Q: What does r²SCAN+rVV10 give for a C atom (in C6H10; bonded to 2 C, and to C of the surface) of reacted 3-hexyne (turned into C7H13 (with CH3 from the slab, on Si)) on amorphous SiO2 bearing 2.1 trimethylsiloxy (OSiMe3) groups and 2.1 OH per nm² (adsorbate coverage of 0.69 per nm²) (remark: one small patch, and a learned potential made the glass; the surface is metastable, as it has a lower form; other products may be lower)?
A: The length of the shortest carbon–carbon bond is 1.35 angstrom, the maximum bond distance r_max(C–C) is 1.51 angstrom, the length of the C–C bond to the surface is 1.50 angstrom and the Δz above the uppermost heavy atom of the adsorbate-free surface is -0.4 angstrom.